[the study of a molecule's splitting in DFT (RPBE, on a path from the gas that only a learned potential relaxed)] Co2NiV (R-3m, No. 166), (0001) surface (remark: on the VNi3 side of (0001)): barrier to splitting gaseous H2S in RPBE = 0.00 eV
[RPBE] epsilon1-tricopper germanide, (001) surface (remark: on (001), next to Cu): barrier to splitting gaseous H2S in RPBE = 0.53 eV, transition-state energy for splitting H2S in RPBE = 0.53 eV, energy of H2S's fragments side by side in RPBE = -0.05 eV
[RPBE] Au3Pd4Zn (I4/mmm, No. 139), (114) surface (remark: on (114), with the saddle 0.08 eV below the gas): barrier to splitting gaseous H2S in RPBE = 0.00 eV